Computed values

formula & space group & case & functional & remark & result \\
\hline
SrPdIn2 & Cmcm & r2SCAN structure, axes a < c < b & hybrid DFT (HSE06) & - & Sharvin conductance per unit area through the (001) plane 0.462 ×10¹⁵ S/m²; Sharvin conductance per unit area through the (100) plane 0.385 ×10¹⁵ S/m²; Sharvin conductance per unit area through the (010) plane 0.343 ×10¹⁵ S/m²; Sharvin conductance per unit area through the (110) plane 0.383 ×10¹⁵ S/m²; Sharvin conductance per unit area through the (101) plane 0.409 ×10¹⁵ S/m²; Sharvin conductance per unit area through the (011) plane 0.442 ×10¹⁵ S/m² \\
hydroxylated monoclinic ZrO2(-111) facet bearing 4.5 bridging OH groups per square nanometer & - & bis(tert-butylimido)bis(dimethylamido)molybdenum adsorbed, lateral cell area: 1.33 nm² & ωB97M-V//r2SCAN+rVV10 & not checked against measurements; includes a rearrangement of the surface & molecular adsorption energy (negative if bound) -2.48 eV \\
the reaction Mo((CH3)3CN)2Cl* + AlH3Cl* → MoH((CH3)3CN)2Cl* + AlH2Cl* on Mo(110) & - & - & r2SCAN+rVV10//rev-vdW-DF2 & this method puts whole depositions too far uphill; a bond is so stretched that an adsorbate may be little more than its pieces; a ligand is bound by another atom than usual & energy of reaction with all species adsorbed separately -1.00 eV \\
clean AlN(10-10) slab & - & N atom (bonded to 2 C and Si) of intact adsorbed SiH(NMe2)3, coverage = 1.08/nm2 & r2SCAN ΔSCF on r2SCAN+rVV10 geometries & its lab check passed, but had no case like this; at best metastable, as a reacted form is lower & N 1s BE (vs. E_vac of the adsorbate-free surface, one-point calibration to experiment) 405.14 eV; binding energy offset of the nitrogen 1s photoemission peak from the substrate's own peak 4.03 eV; N 1s initial-state shift vs. the substrate line 3.02 eV; final-state contribution to the N 1s core-level shift relative to the substrate peak 1.01 eV \\
surface reaction Si3H8* → SiH3SiH2SiH2* + H* on the Si-terminated PtSi(011) surface (axes b < a < c) & - & - & RPBE//rev-vdW-DF2 & - & apparent activation energy relative to the gas-phase reactant 0.72 eV \\
fluorinated bixbyite In2O3(111) with 3.4 μ-F per nm², after each of 2.3 O per nm² was exchanged for 2 F & - & lateral cell area of 1.78 nm² & r2SCAN+rVV10 & a rebuilt layer, which a real surface needn't reach & mean atoms-in-molecules (AIM) charge by Bader partitioning for added F with In coordination number 2 -0.76 e; mean F-In bond length for added F bonded to 2 In 2.182 Å \\
wurtzite Al0.67Sc0.33N co-doped with Ca (4.17% of cation sites) and Ti (4.17% of cation sites) & - & zero stress, one Al28Sc16Ti2Ca2N48 special quasirandom structure (SQS) & DFT-PBEsol & - & open-circuit longitudinal sound velocity along the c axis 8.14 km s⁻¹ \\
the reaction CH2NH* → CHNH* + H* on Al/Rh-terminated RhAl(110) & - & - & r2SCAN+rVV10//rev-vdW-DF2 & not checked against measurements & energy of reaction with all species adsorbed separately -0.38 eV \\
a-InGaZnO (In:Ga:Zn = 3:1:1) & - & O atom (bonded to 2 In and 1 Ga at 1.85 to 2.19 Å), undefected host, quenched structure no. 2 & r2SCAN with semicore states & such values missed their lab check; a learned potential made the glass & ¹⁷O quadrupole coupling constant (C_Q) 5.46 MHz \\
gas-phase reaction Sn(dmamp)2 + H2O → Sn(OH)(dmamp) + Hdmamp & - & dmamp: 1-dimethylamino-2-methyl-2-propoxo & PBE0-D3(BJ) & not checked against measurements & reaction enthalpy ΔHr at T = 298 K 33.0 kJ/mol; reaction entropy at 298 K and 1 bar 57 J/(mol K) \\
Rh self-diffusion along the coincidence interface of Rh(111) with O-terminated α-quartz SiO2(0001) & - & lattices matched 13:4 by surface cells, in-plane rotation 13.9°, SiO2 lattice strained to fit by -1.5% and -1.5% & RPBE & the same calculation in r2SCAN missed its lab check; an idealized interface; metastable, as the host can rebuild around the defect & energy barrier for migration of rhodium self-interstitials parallel to [-101] 1.83 eV; energy barrier for migration of rhodium self-interstitials parallel to [1-21] 1.83 eV \\
undercoordinated Si atom with three Si neighbours near the interface of a HfO2/SiO2 stack on Si(001) & - & 0.4 Å into the Si from interface 1, the upper (001) face of Si against SiO2, total charge +1, reaction: Si-H + H on an anion → bare Si + H2 & HISS & one path at one site in one model; the products have a lower arrangement; the same calculation in HSE06 missed its lab check & reverse barrier 0.88 eV \\
NiAl (nickel monoaluminide) & Pm-3m & randomly distributed C interstitials, c = 2.8/100 per lattice site, initialized at the position found in a DFT site search & DFT-PBEsol & the interstitials may not be on their most stable site; many interstitials left their starting site & typical spacing from one carbon atom to the closest other carbon atom 4.27 Å; typical shortest C–Al distance for each C atom 1.89 Å; typical shortest C–Ni distance for each C atom 1.93 Å; typical spacing from one aluminum atom to the closest other aluminum atom 2.81 Å; typical shortest Al–Ni distance for each Al atom 2.45 Å; typical spacing from one nickel atom to the closest other nickel atom 2.79 Å \\
pair of neutral Si and Y atoms in vacuum & - & lowest-energy state found, with respect to the isolated atoms & scalar-relativistic LDA & not checked against measurements & energy relative to the separated atoms at R = 1.8 Å 1.166 eV; energy relative to the separated atoms at R = 2 Å -1.527 eV; energy relative to the separated atoms at R = 2.2 Å -2.602 eV \\
the gas-phase reaction MoO2(acac)2 → MoO(acac)2 + O & - & acac: acetylacetonate & rev-vdW-DF2//PBE0-D3(BJ) & not checked against measurements; a ground state's spin is unsure & reaction enthalpy ΔrH at T = 298 K 616.6 kJ/mol \\
the gas-phase dissociative electron attachment e⁻ + ReO(OMe) → ReO + OCH3⁻ & - & - & CCSD(T)//ωB97X-D3(BJ) & not checked against measurements; some of this molecule's thresholds have a large triples correction; a ground state's spin is unsure; lacks the spin-orbit correction & thermodynamic threshold energy at 0 K 3.09 eV \\
polycrystalline fcc Ir interconnect line with 1 nm of nonconducting liner & - & trench twice as deep as wide, 295 K, diffuse walls, grain length a third of the conductor's width & r2SCAN + a Boltzmann-Landauer line model & not checked against measurements; some of the line model's inputs missed their lab checks; the functionals differ widely on the bulk resistivity & per-length wire resistance in a 12 nm wide trench 1110 Ω/μm \\
gas-phase dissociative electron attachment e⁻ + Fe(dmbd)(CO)2 → Fe(CO)2⁻ + dmbd & - & dmbd: 2,3-dimethylbutadiene & ωB97M-V//ωB97X-D3(BJ) & not checked against measurements; a ground state's spin is unsure; spin-contaminated & thermodynamic threshold energy at 0 K 1.09 eV \\
H adsorbed on the Ni/Si-terminated (111) surface of NiSi with 3.5 preadsorbed Cl atoms per nm² & - & simulation cell of 1.16 nm² in the surface plane & rev-vdW-DF2 & this method missed its lab check on clean surfaces; the layer rearranges into a higher form than its reference, and a lower one may exist & formation energy referenced to gas-phase H2 -0.09 eV; change in adsorption energy relative to the clean surface (positive = weaker binding) 0.52 eV \\
amorphous gallium-zinc oxide (1:1 Ga:Zn) & - & Ga atom (bonded to 4 O; 2.43 Å from the defect) at interstitial H (charge +1; as a hydroxyl; nearest metals Ga at 2.4 Å, Ga at 2.6 Å, Zn at 2.6 Å, Zn at 2.6 Å and Zn at 2.6 Å) & DFT (r2SCAN) & such values missed their lab check; a learned potential made the glass; includes a lasting rearrangement of the glass & NQCC C_Q for Ga-71 -14.6 MHz; EFG tensor asymmetry 0.83 \\
gaseous thd & - & name: the neutral radical of the 2,2,6,6-tetramethyl-3,5-heptanedionato ligand & r2SCAN-D4//ωB97X-D3(BJ) & not checked against measurements & vertical ionization energy 8.46 eV; adiabatic ionization potential with rearrangement of the cation 6.07 eV; vertical electron affinity 2.28 eV; vertical photodetachment energy of the anion 3.10 eV \\
otherwise H-covered Ge(110) & - & band of the bend of GeH bonded to three Ge (4 modes per cell) at the reacting site before the step GeH3* → GeH* + H2(g) (at two bonded surface atoms (Ge-GeH3 and Ge-H)), 1.4 nm² cell & r2SCAN+rVV10 & - & lower end of the band's harmonic frequency range 562 cm-1; max. harmonic freq. in the band 577 cm-1 \\
aqueous conversion of [Ce(HO2)3(H2O)3] (roughly tricapped trigonal prismatic, doublet, ligand bound by 3 O and 3 OH, protonated at coordinated O ×3) to [Ce(HO2)3(H2O)] (capped octahedral, doublet, ligand bound by 3 O and 3 OH, protonated at coordinated O ×3) & - & balanced by liquid water; ligand, in any protonation state: peroxide & r2SCAN-D4/SMD//B3LYP-D4 with no outer waters & not checked against measurements; Ce's f orbital was held fixed, which can move it by several kJ/mol & change in standard Gibbs free energy at 25 °C 10.4 kJ/mol \\
free-standing HfO2 slab (parent phase: monoclinic P21/c, orientation: (-111), cation layers: 6) & - & bare, doped with 1 N for O and 1 F for O per 44 Å² cell, dopants in the outermost cation layer & r2SCAN+rVV10 & not checked against measurements; the k-mesh can miss a band edge & ionisation energy at the face closer to the dopants 6.40 eV; ionisation potential of the surface furthest from the dopants 6.85 eV; surface electron affinity on the side of the slab closer to the dopants 2.23 eV; EEA at the face opposite the dopant side 2.68 eV; calculated energy gap (counting any surface states) 4.17 eV \\
single N-for-O substitution in an amorphous oxide with cation composition In:Ga:Zn = 1:1:4 & - & O site originally coordinated by three Zn at 1.87, 1.92 and 1.93 Å and one In at 2.24 Å & hybrid DFT (HSE06) & a learned potential made the glass; not checked against measurements, and a related check on crystals missed; one site in one model & O-vacancy filling reaction energy vs. ½N2 (q_empty = 0, q_filled = -1, EF at CBM, favorable below zero) 1.13 eV; O-vacancy filling reaction energy vs. ½N2 (q_empty = +2, q_filled = -1, EF at CBM, favorable below zero) 0.16 eV \\
a-InGaZnO4 & - & O atom (of a hydroxyl; neighbours Zn at 1.96 Å (which has 5 O), Zn at 2.10 Å (4 O), In at 2.25 Å (5 O); H at 0.978 Å; 0.98 Å from the defect) at interstitial H (charge -1; as a hydroxyl; nearest metals Zn at 2.4 Å, In at 2.6 Å, In at 2.6 Å, Zn at 2.8 Å and In at 3.2 Å) & HSE06 ΔSCF on r2SCAN geometries & a learned potential made the glass; it may ionize in a larger cell; metals trap two of the electrons, and in HSE06 such forms are almost never as stable as charge +1; includes a lasting rearrangement of the glass; without the cell's charged background, about 0.2 eV higher per unit of positive charge & O 1s XPS binding energy shift vs. the mean over O atoms in the defect-free film 1.29 eV \\
amorphous In-Ga-Zn oxide (In:Ga:Zn = 5:1:6) & - & O atom (neighbours Zn at 1.91 Å (which has 4 O), Zn at 1.98 Å (4 O), In at 2.10 Å (4 O); 1.74 Å from the defect) at an O vacancy (charge +2; the missing O was bonded to 2 In and 2 Zn; nearest metals In at 2.2 Å, Zn at 2.2 Å, Zn at 2.2 Å, In at 2.3 Å and Zn at 3.6 Å) & r2SCAN with a full core hole & such values missed their lab check; a learned potential made the glass; includes a lasting rearrangement of the glass & O K-edge XANES onset shift (same atom, with defect minus without) -0.27 eV; ΔE_centroid (O K-edge XAS, relative to the same atom without the defect) -0.41 eV \\
a-InGaZnO (In:Ga:Zn = 2:1:3) & - & random atom, free of defects & r2SCAN ΔSCF & not checked against measurements; a learned potential made the glass & Ga 2p ⟨ΔEb⟩ over 4 sites (zero at the mean Ga binding energy of the film without defects) 0.05 eV; Eb(Ga 2p, lowest of 4 sites) − Eb(Ga 2p, defect-free film mean) -0.11 eV; shift in Ga 2p core-electron binding energy (ΔCEBE) from the Ga average of the film without defects, maximum of 4 sites 0.18 eV; 1-sigma scatter of the gallium 2p core-electron binding energy shift (ΔCEBE) across 4 sites 0.12 eV; In 3d ⟨ΔEb⟩ over 4 sites (zero at the mean In binding energy of the film without defects) 0.11 eV; Eb(In 3d, lowest of 4 sites) − Eb(In 3d, defect-free film mean) -0.23 eV \\
AlCpI2 adsorbed on Al-terminated Al3Ta(110) & - & - & detailed balance with unit sticking on optB88-vdW//rev-vdW-DF2 & the same calculation in rev-vdW-DF2 missed its lab check on binding energies & base-10 logarithm of the desorption rate constant in s⁻¹ at 200 °C -8.9; base-10 logarithm of the desorption rate constant in s⁻¹ at 300 °C -4.2; base-10 logarithm of the desorption rate constant in s⁻¹ at 400 °C -1.0 \\
wurtzite-structure GaN with 25% of its cation sites occupied by Er & - & zero pressure, single Ga36Er12N48 SQS realization, uniform (no nucleation or domain walls) switching through the layered hexagonal structure & DFT (r2SCAN) & the same calculation in r2SCAN+rVV10 missed its lab check; real films switch at far lower fields & ideal coercive field from the steepest point of the switching energy profile, forward 28.6 MV/cm; backward intrinsic coercive field (maximum-slope estimate from the switching path) 26.8 MV/cm \\
Rh & Fm-3m & step along [011] on the (100) surface, unreconstructed, one layer high, from the vicinal (7 -1 1) surface with terraces 9.3 Å wide, for the Rh atom with 10 neighbours within 3.20 Å & DFT-PBEsol & - & outward displacement from the bulk position normal to the vicinal surface 0.05 Å; average bond length change relative to bulk -0.3 %; centroid of the occupied d-projected DOS with respect to EF -2.73 eV \\
pair of neutral Mn and Ag atoms in vacuum & - & lowest-energy state found, with respect to the isolated atoms & scalar-relativistic CCSD(T) & not checked against measurements & energy relative to the separated atoms at R = 0.7 Å 567.5 eV; energy relative to the separated atoms at R = 0.8 Å 331.4 eV; energy relative to the separated atoms at R = 0.9 Å 203.0 eV; energy relative to the separated atoms at R = 1 Å 128.6 eV; energy relative to the separated atoms at R = 1.1 Å 83.53 eV; energy relative to the separated atoms at R = 1.3 Å 37.13 eV \\